Computed values

1. YLa$_3$O (Pm-3m), at 0.5 GPa: MACE-MPA-0 (machine-learned potential) lowest Γ-point phonon frequency excluding acoustic modes (imaginary reported as negative) 58.00 cm^-1
2. Ti2RhPtGa2 (P-6m2), +1.6% biaxial strain in the (0001) plane: DFT-r2SCAN (remark: without LO-TO splitting) ω$_{max}$(Γ) 303 cm^-1